## Mg2Si (Fm-3m), neutral missing Si atom (v_Si), 24-atom supercell
HSE06 hybrid DFT results
theoretical E_LUMO − E_HOMO: 0.000 eV

## In5AlN6 (Cm), In-site Hg (Hg_In) (site 4 of 5), site fraction 1/15
PW91 results
theoretical E_LUMO − E_HOMO: 0.000 eV